First-principles data

formula	symmetry	functional	result
BeNpP	P6$_{3}$/mmc	r2SCAN	average QTAIM charge of Np 1.22 e; average QTAIM charge of Be 1.22 e; average QTAIM charge of P -2.43 e
Na3Ce2NpTe6	C2/m	r²SCAN+rVV10	average QTAIM charge of Na 0.86 e; average QTAIM charge of Ce 1.70 e; average QTAIM charge of Np 1.69 e; average QTAIM charge of Te -1.28 e
C$_{20}$H$_{12}$Cd$_{3}$N$_{2}$O$_{12}$	P$\bar{1}$	r²SCAN+rVV10	average QTAIM charge of N -1.20 e; average QTAIM charge of H 0.16 e; average QTAIM charge of Cd 1.40 e; average QTAIM charge of C 0.57 e; average QTAIM charge of O -1.26 e
Zr$_{2}$AgTeO$_{8}$	C2/m	r2SCAN	average QTAIM charge of Ag 1.10 e; average QTAIM charge of Zr 2.71 e; average QTAIM charge of Te 3.52 e; average QTAIM charge of O -1.25 e
V$_{2}$CP MAX phase	P6$_{3}$/mmc	r2SCAN	average QTAIM charge of V 1.39 e; average QTAIM charge of C -1.71 e; average QTAIM charge of P -1.07 e
Hf2TiPd4Sb4	Pm	r2SCAN	average QTAIM charge of Hf 1.65 e; average QTAIM charge of Ti 1.31 e; average QTAIM charge of Pd -0.69 e; average QTAIM charge of Sb -0.46 e
Mn2FePt8	C2/m	r2SCAN	average QTAIM charge of Mn 1.05 e; average QTAIM charge of Fe 1.01 e; average QTAIM charge of Pt -0.39 e
CrHfSi	P4/nmm	r2SCAN	average QTAIM charge of Hf 1.38 e; average QTAIM charge of Cr 0.37 e; average QTAIM charge of Si -1.75 e